DFT results

According to LC-ωPBE-D3(BJ)/SMD//B3LYP-D4, the aqueous cleavage of the Si-O bond of Si(OH)3-OSn(OH)3 (a cluster model of a silicate of Sn) by HF2⁻ (3 further explicit waters, etchant at 1 mol/L, associative path) (remark: this method missed its lab check; in ωB97M-V/SMD it lies below a neighboring minimum, so is no barrier from that side; includes the metal's uptake of water; the metal may hold too few waters; forms with a further bridge, which can be much lower, were left out) has a free energy of the hydrogen-transfer transition state TS2 with respect to the isolated reactants at 25 °C of -16.3 kJ mol⁻¹. At the PBE0-D3(BJ) level, the gas-phase reaction SnCl3(OEt) → SnCl3 + OEt shows a Sn-O bond length to the leaving ligand in the reactant of 1.933 Å, an overall Wiberg-Mayer bond order between the leaving ligand and the rest of the complex of 0.76, a relaxed force constant of the breaking bond of 348 N/m, a Bader charge of the leaving ligand in the reactant of -0.56 e and a bond snapping energy (electronic, unrelaxed fragments) of 304 kJ mol⁻¹. At the DFT (r2SCAN) level, m-phase HfO₂ (P21/c) containing calcium at 6.25% and molybdenum at 6.25% of all cations (zero pressure, one Hf₂₈Ca₂Mo₂O₆₄ SQS) (remark: not checked against measurements) shows a shortest pseudocubic lattice parameter of 5.120 Å, an intermediate pseudocubic lattice parameter of 5.189 Å and a longest pseudocubic lattice parameter of 5.300 Å. At the HSE06 on r2SCAN+rVV10 geometries level, Y in place of Hf at the 180° domain wall on (110) in polar orthorhombic (Pca21) Hf0.5Zr0.5O2 (with the tetragonal pattern reversed and the polar layers in register, cations ordered in planes that alternate along c, charge -1, defect at (0, 0, 0) of the non-polar parent's cell, one defect per 74 Å² of wall, wall moving with oxygen crossing the cation plane) (remark: not checked against measurements; depends on the cell's width) shows an energy barrier for moving the defect-free domain wall over the same wall area of 0.283 eV. At the DFT (r2SCAN) level, an O atom (bonded to 1 In, 1 Ga and 2 Zn; 3.95 Å from the defect) at an O vacancy holding one H (charge -1; as H on metal; the missing O was bonded to 1 Ga and 2 Zn; nearest metals Zn at 1.3 Å, Zn at 1.6 Å, Ga at 1.7 Å, In at 3.1 Å and Zn at 3.5 Å) in low-density a-InGaZnO₄ (ρ = 5.24 g/cm³) (remark: such values missed their lab check; a learned potential made the glass; metals trap two of the electrons, and in HSE06 such forms are almost never as stable as charge +1) shows a ¹⁷O quadrupole coupling constant (C_Q) of -3.79 MHz and an electric field gradient asymmetry parameter of 0.54. At the CCSD(T)//ωB97X-D3(BJ) level, the gas-phase dissociative electron attachment e⁻ + Si(OEt) → Si⁻ + OEt (remark: not checked against measurements; a structure keeps a stray imaginary mode) shows a thermodynamic threshold (T = 0 K) of 3.14 eV. At the PBE0-D3(BJ) level, the gas-phase reaction AlCl2(NHEt) → AlCl2 + NHEt shows an Al-N bond length to the leaving ligand in the reactant of 1.747 Å, an overall Wiberg-Mayer bond order between the leaving ligand and the rest of the complex of 0.93, a relaxed force constant of the breaking bond of 427 N/m, a Bader charge of the leaving ligand in the reactant of -0.77 e and a bond snapping energy (electronic, unrelaxed fragments) of 417 kJ mol⁻¹. At the LAK on r2SCAN geometries level, a Ga atom (bonded to 5 O; 3.90 Å from the defect) at an O vacancy holding one H (charge -1; as H on metal; the missing O was bonded to 1 In and 2 Ga; nearest metals Ga at 1.7 Å, Ga at 1.9 Å, In at 2.0 Å, In at 3.2 Å and Ga at 3.2 Å) in amorphous In-Ga oxide (In:Ga = 3:1) (remark: such values missed their lab check; a learned potential made the glass; it may ionize in a larger cell; metals trap two of the electrons, and in HSE06 such forms are almost never as stable as charge +1) shows a ⁷¹Ga C_Q of 9.0 MHz. At the one-shot HSE06 on r2SCAN+rVV10 orbitals and geometries level, a freestanding (001)-oriented tetragonal HfO₂ (P42/nmc) thin film with a thickness of 6 cation layers (top and bottom surfaces each with 1 H₂O added per 25 Å², Miller indices of the 3.6 × 3.6 × 5.2 Å cell) (remark: not checked against measurements; the film left that phase as it relaxed, and what it became depends on the search; sensitive to the arrangement of H; the k-mesh can miss a band edge) shows an average ionization potential of the two surfaces of 7.87 eV, an electron affinity E_vac − EC (avg. of both sides) of 1.71 eV and a computed Eg (counting any surface states) of 6.15 eV. At the r2SCAN ΔSCF on r2SCAN+rVV10 geometries level, a C atom (in C7H20NSi, which has no bond to the surface; bonded to 3 H and Si; C-Si 1.85 Å; one of 2 alike) of reacted SiMe3(NEt2) (turned into C7H20NSi (with H from the slab, with no bond to the surface)) on H/Ru(0001) (1 ML, fcc hollow) (coverage 0.99 × 10¹⁴ cm⁻²) (remark: its lab check passed, but had no case like this; other products may be lower; the hole is probably overscreened in this small cell; a charge-transfer final state, so the main line may lie higher) shows a C 1s BE (vs. EF, one-point calibration to experiment) of 285.53 eV. According to r2SCAN on HSE06 geometries, Al on Si's site next to Au on Si's site in diamond cubic Si (Fd-3m) (charge +1, spin 1/2, about Cs symmetry, nucleus: Si with 3 Si at 2.33 to 2.37 Å and 1 Au at 2.45 Å, 4.12 Å from the atom with the most spin, mean of 2 alike) has a Voronoi spin population of the atom of 0.069 electrons. At the RPBE + transition-state theory with r2SCAN vibrations level, the Ni adatom on Si-terminated fluorite NiSi2(311) (lowest-energy termination, no surface reconstruction) (remark: the same calculation in r2SCAN missed its lab check on pure metals' adatoms; its lowest form is Ni on Si's site plus Si adatom; a lower path may exist; a lower form of the defect may exist; this ideal face wouldn't be stable in equilibrium) shows a base-10 logarithm of the defect diffusion coefficient (cm²/s) parallel to [01̄1] at 300 °C of -8.6. At the scalar-relativistic r2SCAN level, a free pair of neutral titanium and copper atoms (most stable electronic state found) shows an energy gap between the two lowest electronic configurations found at 0.8 Å of 0.26 eV, an energy gap between the two lowest electronic configurations found at 0.9 Å of 0.22 eV, an energy gap between the two lowest electronic configurations found at 1 Å of 0.07 eV, an energy gap between the two lowest electronic configurations found at 1.1 Å of 0.09 eV, an energy gap between the two lowest electronic configurations found at 1.2 Å of 0.20 eV and an energy gap between the two lowest electronic configurations found at 1.3 Å of 0.29 eV. According to RPBE at r2SCAN's lattice, the N_O–Si_In complex in bixbyite indium(III) oxide (Ia3̄, cubic) (charge +3, C1 symmetry, local vibrational mode: the 2nd highest of 6, shared by the defect's N and Si) (remark: its lab check passed, but had no case like this) has a ν_harm of 769 cm-1. According to r2SCAN+rVV10, one NO molecule in amorphous organosilicate dielectric (SiCOH) averaging 0.33 methyl groups per silicon atom (simulated as Si₃₀C₁₀O₅₅H₃₀) (closest guest–host pair N···H at 2.42 Å, in one cell's bottleneck centred 2.06 Å from the nearest atom of the glass without the guest) (remark: not checked against measurements; the glass is a bond-switching model; the search can miss sites where the gas takes an electron or reacts; the gas only turns or shifts at the saddle; the top is approximate, as no saddle converged) has a permeation energy barrier ΔE_perm (top of the easiest pathway through the glass, with the free gas as zero) of 0.17 eV, an ETS − E_min for diffusion (TS: highest point of the easiest path through the glass, min: lowest-energy site) of 0.45 eV and a change in the permeation barrier due to zero-point motion of 0.04 eV. According to RPBE//rev-vdW-DF2, H atom transfer from adsorbed CH₃NCH to the Al-terminated RuAl(100) surface, leaving CH₃NC* (remark: not checked against measurements) has a ΔE of reaction with adsorbates at infinite separation of 0.87 eV. According to DFT (r2SCAN), an O atom (bonded to 4 Zn; 3.66 Å from the defect) at an O vacancy holding two H (charge +2; as one H on metal and a hydroxyl; the missing O was bonded to 4 Zn; nearest metals Zn at 2.0 Å, Zn at 2.3 Å, Zn at 2.3 Å, Zn at 2.3 Å and Zn at 3.5 Å) in amorphous In-Ga-Zn oxide (In:Ga:Zn = 1:1:4) (remark: such values missed their lab check; a learned potential made the glass) has a ¹⁷O quadrupole coupling constant (C_Q) of 1.79 MHz and an electric field gradient asymmetry parameter of 0.63. At the harmonic transition-state theory on rev-vdW-DF2 level, the decomposition of adsorbed SiH₃OC(CH₃)(CHC(CH₃)(O)) to adsorbed SiH₂OC(CH₃)(CHC(CH₃)(O)) and adsorbed H on the Ru/Si-terminated (110) face of RuSi in the CsCl structure (remark: this method missed its lab check on barriers; it probably has a faster way to split) shows a log10 kb (s⁻¹ per site, unit coverages) at 300 °C of 10.1 and a base-10 logarithm of the reactive sticking coefficient at 300 °C of 0.0. At the r2SCAN-D4/SMD//B3LYP-D4 level, the aqueous cleavage of the Sn-O bond of Sn(OH)3-OIn(OH)2(H2O) (a cluster model of an oxide of In, Ga, Zn or Sn, such as IGZO or ITO) by OH⁻ (3 further explicit waters, etchant at 1 mol/L, hydrolysis) (remark: this method missed its lab check; the metal has fewer neighbors than in many solids, so may react far more easily than its film; the metal may hold too few waters; ωB97M-V's barriers on metals are below measured ones; forms with a further bridge, which can be much lower, were left out) shows an effective activation Gibbs energy at 25 °C (maximum rise above the lowest preceding minimum, reactants included) of 41.3 kJ mol⁻¹ and a log10 of the Eyring rate constant per bond (s⁻¹) at 25 °C and 1 M etchant of 5.6. At the r2SCAN+rVV10 level, a top Si atom (originally bonded to 3 O and 1 F) on α-cristobalite SiO2(101) with 4.9 F per nm² (1.63 nm² cell) shows a Si Bader charge of 3.37 e and a shortest bond length between the Si atom and the surface of 1.61 Å. At the CCSD(T)//ωB97X-D3(BJ) level, the gas-phase dissociation GeMe(SiH3) → GeMe + SiH3 (remark: not checked against measurements) shows a BDE(0 K) of 2.39 eV. According to ωB97X-D3(BJ), the initial complex formed by RhCl₃ and Si₂H₆ en route to Rh(SiH₃)Cl₂ and SiH₃Cl via gas-phase silylation (spin-zero state) (remark: a ground state's spin is unsure) has an entropy difference ΔS vs. free reactants (298 K, 1 bar) of -178.5 J/(mol K). According to r2SCAN+rVV10, the reaction SiH2Cl* + H* → SiH2* + HCl(g) (elimination from an adsorbed fragment; the group's Cl leaves with the other site's H) at an atom of a step's edge and the lower terrace's nearest (C-SiH2Cl and Si-H) on stepped (0001) surface of 4H-SiC (bilayer step height), all other surface sites capped by H (lateral cell area of 2.62 nm²) (remark: not checked against measurements; the reference surface relaxed to a lower form) has a reaction barrier of 2.46 eV and a reverse activation energy from the adsorbed products of 1.01 eV. According to ωB97M-V/SMD//B3LYP-D4, the Zr-O bond-breaking step in wet etching of ZrO₂ (modeled by the Zr(OH)₃-OZr(OH)₃ cluster) by liquid water (microsolvated by 3 additional waters, hydrolysis in pure water) (remark: this method missed its lab check; the metal has fewer neighbors than in many solids, so may react far more easily than its film; the metal may hold too few waters; ωB97M-V's barriers on metals are below measured ones; forms with a further bridge, which can be much lower, were left out) has an effective activation Gibbs energy at 25 °C (maximum rise above the lowest preceding minimum, reactants included) of 54.5 kJ mol⁻¹ and a log10 of the Eyring rate constant per bond (s⁻¹) in pure water at 25 °C of 3.2.